{"compound": "Mo0.5W0.5Se2 on ZrNCl", "method": "r2SCAN+rVV10", "adhesion energy [meV/Å²]": 14.4, "d_int [angstrom]": 3.47, "interface dipole [eV]": 0.139}